DFT results

r2SCAN predicts that germanium has a bandgap temperature coefficient dE_g/dT at 300 K of -0.36 meV/K, a zero-point motion correction to the bandgap of -64 meV, a total bandgap shift (zero-point + thermal) at 300 K of -132 meV, an E<sub>g</sub>(300 K) − E<sub>g</sub>(0 K) of -68 meV and a mean phonon energy of 24 meV.
r2SCAN predicts that Ag<sub>2</sub>In<sub>2</sub>Te<sub>3</sub>S in No. 5 has a phonon-induced slope of E<sub>g</sub>(T) at 300 K without thermal expansion of -0.07 meV/K, a fixed-lattice el-ph contribution to ΔE<sub>g</sub>(ZPR) of -28 meV and a fixed-lattice el-ph ΔE<sub>g</sub>(300 K) including ZPR of -36 meV.
r2SCAN gives rock-salt lead(II) telluride in No. 225 a thermal-expansion term (dE_g/dT)_TE at 300 K of 0.11 meV/K, a zero-point lattice expansion (ZPLE) contribution to the band gap ZPR of 6 meV and a thermal expansion contribution to the band gap renormalization at 300 K (including zero-point expansion) of 36 meV.
r2SCAN predicts that CdSO4 in Cmcm has a bandgap temperature coefficient dE_g/dT at 300 K of -1.12 meV/K, a zero-point motion correction to the bandgap of -523 meV, a total bandgap shift (zero-point + thermal) at 300 K of -744 meV, an E<sub>g</sub>(300 K) − E<sub>g</sub>(0 K) of -221 meV and an average electronic contribution to the dielectric constant of 2.80.
r2SCAN gives calcia a phonon-induced slope of E<sub>g</sub>(T) at 300 K without thermal expansion of -0.27 meV/K, a fixed-lattice el-ph contribution to ΔE<sub>g</sub>(ZPR) of -375 meV and a fixed-lattice el-ph ΔE<sub>g</sub>(300 K) including ZPR of -401 meV.
r2SCAN predicts that wurtzite gallium(III) arsenide has a bandgap temperature coefficient dE_g/dT at 300 K of -0.34 meV/K, a zero-point motion correction to the bandgap of -60 meV, a total bandgap shift (zero-point + thermal) at 300 K of -126 meV, an E<sub>g</sub>(300 K) − E<sub>g</sub>(0 K) of -66 meV and an average electronic contribution to the dielectric constant of 11.10. When GaAs (F-43m) is measured, the electronic permittivity is 10.6 (linear fit below 600 K, extrapolated to 0 K).
r2SCAN gives Sr<sub>6</sub>TiO<sub>8</sub> in No. 225 a phonon-induced slope of E<sub>g</sub>(T) at 300 K without thermal expansion of -0.88 meV/K, a fixed-lattice el-ph contribution to ΔE<sub>g</sub>(ZPR) of -578 meV and a fixed-lattice el-ph ΔE<sub>g</sub>(300 K) including ZPR of -697 meV.
r2SCAN predicts that alpha-trisilicon tetranitride in No. 159 has a thermal-expansion term (dE_g/dT)_TE at 300 K of -0.01 meV/K, a zero-point lattice expansion (ZPLE) contribution to the band gap ZPR of -14 meV and a thermal expansion contribution to the band gap renormalization at 300 K (including zero-point expansion) of -14 meV.
r2SCAN gives Y3CuGeSe7 in P63 a thermal-expansion term (dE_g/dT)_TE at 300 K of -0.06 meV/K, a zero-point lattice expansion (ZPLE) contribution to the band gap ZPR of -2 meV and a thermal expansion contribution to the band gap renormalization at 300 K (including zero-point expansion) of -16 meV.
r2SCAN gives ZnAl2O4 spinel in Fd-3m a bandgap temperature coefficient dE_g/dT at 300 K of -0.52 meV/K, a zero-point motion correction to the bandgap of -576 meV, a total bandgap shift (zero-point + thermal) at 300 K of -644 meV, an E<sub>g</sub>(300 K) − E<sub>g</sub>(0 K) of -68 meV and an average electronic contribution to the dielectric constant of 3.20.
r2SCAN gives AuGeAs in No. 5 a thermal-expansion term (dE_g/dT)_TE at 300 K of -0.04 meV/K, a zero-point lattice expansion (ZPLE) contribution to the band gap ZPR of -12 meV and a thermal expansion contribution to the band gap renormalization at 300 K (including zero-point expansion) of -16 meV.
r2SCAN gives CuAu-I-type GaSb<sub>0.5</sub>As<sub>0.5</sub> a bandgap temperature coefficient dE_g/dT at 300 K of -0.30 meV/K, a zero-point motion correction to the bandgap of -42 meV, a total bandgap shift (zero-point + thermal) at 300 K of -105 meV, an E<sub>g</sub>(300 K) − E<sub>g</sub>(0 K) of -63 meV and an average electronic contribution to the dielectric constant of 14.20.
r2SCAN gives Ag<sub>2</sub>GaAlSe<sub>4</sub> in No. 82 a phonon-induced slope of E<sub>g</sub>(T) at 300 K without thermal expansion of -0.13 meV/K, a fixed-lattice el-ph contribution to ΔE<sub>g</sub>(ZPR) of -52 meV and a fixed-lattice el-ph ΔE<sub>g</sub>(300 K) including ZPR of -69 meV.
r2SCAN gives cubic perovskite RbMgF3 in Pm-3m a thermal-expansion term (dE_g/dT)_TE at 300 K of -0.50 meV/K, a zero-point lattice expansion (ZPLE) contribution to the band gap ZPR of -101 meV and a thermal expansion contribution to the band gap renormalization at 300 K (including zero-point expansion) of -198 meV.
r2SCAN gives beta-calcium tetraborate a thermal-expansion term (dE_g/dT)_TE at 300 K of -0.13 meV/K, a zero-point lattice expansion (ZPLE) contribution to the band gap ZPR of -60 meV and a thermal expansion contribution to the band gap renormalization at 300 K (including zero-point expansion) of -83 meV.
r2SCAN predicts that SrAl2O4 in P21 has a phonon-induced slope of E<sub>g</sub>(T) at 300 K without thermal expansion of -1.17 meV/K, a fixed-lattice el-ph contribution to ΔE<sub>g</sub>(ZPR) of -626 meV and a fixed-lattice el-ph ΔE<sub>g</sub>(300 K) including ZPR of -839 meV.
r2SCAN predicts that SrZn<sub>2</sub>O<sub>3</sub> in No. 71 has a phonon-induced slope of E<sub>g</sub>(T) at 300 K without thermal expansion of -0.43 meV/K, a fixed-lattice el-ph contribution to ΔE<sub>g</sub>(ZPR) of -331 meV and a fixed-lattice el-ph ΔE<sub>g</sub>(300 K) including ZPR of -392 meV.
r2SCAN predicts that BaP<sub>4</sub>Te<sub>2</sub> in No. 62 has a thermal-expansion term (dE_g/dT)_TE at 300 K of 0.25 meV/K, a zero-point lattice expansion (ZPLE) contribution to the band gap ZPR of 13 meV and a thermal expansion contribution to the band gap renormalization at 300 K (including zero-point expansion) of 80 meV.
r2SCAN predicts that low-temperature argyrodite Cu<sub>8</sub>GeS<sub>6</sub> has a phonon-induced slope of E<sub>g</sub>(T) at 300 K without thermal expansion of -0.20 meV/K, a fixed-lattice el-ph contribution to ΔE<sub>g</sub>(ZPR) of -68 meV and a fixed-lattice el-ph ΔE<sub>g</sub>(300 K) including ZPR of -101 meV.
r2SCAN predicts that Ba<sub>2</sub>ZnTeO<sub>6</sub> in No. 225 has a thermal-expansion term (dE_g/dT)_TE at 300 K of -0.35 meV/K, a zero-point lattice expansion (ZPLE) contribution to the band gap ZPR of -67 meV and a thermal expansion contribution to the band gap renormalization at 300 K (including zero-point expansion) of -139 meV.
r2SCAN predicts that strontium thioaluminate in No. 66 has a bandgap temperature coefficient dE_g/dT at 300 K of -0.66 meV/K, a zero-point motion correction to the bandgap of -206 meV, a total bandgap shift (zero-point + thermal) at 300 K of -330 meV, an E<sub>g</sub>(300 K) − E<sub>g</sub>(0 K) of -124 meV and an average electronic contribution to the dielectric constant of 4.20.
r2SCAN gives IrSiS in No. 14 a phonon-induced slope of E<sub>g</sub>(T) at 300 K without thermal expansion of -0.41 meV/K, a fixed-lattice el-ph contribution to ΔE<sub>g</sub>(ZPR) of -91 meV and a fixed-lattice el-ph ΔE<sub>g</sub>(300 K) including ZPR of -166 meV.
r2SCAN predicts that post-titanite CaGe<sub>2</sub>O<sub>5</sub> has a phonon-induced slope of E<sub>g</sub>(T) at 300 K without thermal expansion of -0.61 meV/K, a fixed-lattice el-ph contribution to ΔE<sub>g</sub>(ZPR) of -581 meV and a fixed-lattice el-ph ΔE<sub>g</sub>(300 K) including ZPR of -676 meV.
r2SCAN predicts that wurtzite zinc(II) sulfide has a thermal-expansion term (dE_g/dT)_TE at 300 K of -0.11 meV/K, a zero-point lattice expansion (ZPLE) contribution to the band gap ZPR of -27 meV and a thermal expansion contribution to the band gap renormalization at 300 K (including zero-point expansion) of -45 meV.
r2SCAN gives α-strontium metasilicate a bandgap temperature coefficient dE_g/dT at 300 K of -1.12 meV/K, a zero-point motion correction to the bandgap of -642 meV, a total bandgap shift (zero-point + thermal) at 300 K of -845 meV, an E<sub>g</sub>(300 K) − E<sub>g</sub>(0 K) of -203 meV and an average electronic contribution to the dielectric constant of 2.60.
r2SCAN gives ordered Ga<sub>0.75</sub>Al<sub>0.25</sub>N in No. 8 a bandgap temperature coefficient dE_g/dT at 300 K of -0.43 meV/K, a zero-point motion correction to the bandgap of -292 meV, a total bandgap shift (zero-point + thermal) at 300 K of -360 meV, an E<sub>g</sub>(300 K) − E<sub>g</sub>(0 K) of -68 meV and an average electronic contribution to the dielectric constant of 5.10.
r2SCAN predicts that AgCuCdSiTe<sub>4</sub> in No. 82 has a bandgap temperature coefficient dE_g/dT at 300 K of -0.21 meV/K, a zero-point motion correction to the bandgap of -36 meV, a total bandgap shift (zero-point + thermal) at 300 K of -78 meV, an E<sub>g</sub>(300 K) − E<sub>g</sub>(0 K) of -42 meV and an average electronic contribution to the dielectric constant of 10.30.
r2SCAN gives monoclinic lithium metastannate a phonon-induced slope of E<sub>g</sub>(T) at 300 K without thermal expansion of -0.80 meV/K, a fixed-lattice el-ph contribution to ΔE<sub>g</sub>(ZPR) of -653 meV and a fixed-lattice el-ph ΔE<sub>g</sub>(300 K) including ZPR of -767 meV.
r2SCAN gives BeAs<sub>2</sub> in No. 15 a bandgap temperature coefficient dE_g/dT at 300 K of -0.23 meV/K, a zero-point motion correction to the bandgap of -61 meV, a total bandgap shift (zero-point + thermal) at 300 K of -103 meV, an E<sub>g</sub>(300 K) − E<sub>g</sub>(0 K) of -42 meV and an average electronic contribution to the dielectric constant of 11.60.
r2SCAN gives Ga3AlO6 in R-3 a thermal-expansion term (dE_g/dT)_TE at 300 K of -0.26 meV/K, a zero-point lattice expansion (ZPLE) contribution to the band gap ZPR of -103 meV and a thermal expansion contribution to the band gap renormalization at 300 K (including zero-point expansion) of -143 meV.
r2SCAN gives CuAu-ordered copper indium disulfide in No. 115 a thermal-expansion term (dE_g/dT)_TE at 300 K of -0.07 meV/K, a zero-point lattice expansion (ZPLE) contribution to the band gap ZPR of -19 meV and a thermal expansion contribution to the band gap renormalization at 300 K (including zero-point expansion) of -28 meV.
r2SCAN gives AgInSnS<sub>4</sub> in No. 74 a thermal-expansion term (dE_g/dT)_TE at 300 K of -0.17 meV/K, a zero-point lattice expansion (ZPLE) contribution to the band gap ZPR of -21 meV and a thermal expansion contribution to the band gap renormalization at 300 K (including zero-point expansion) of -58 meV.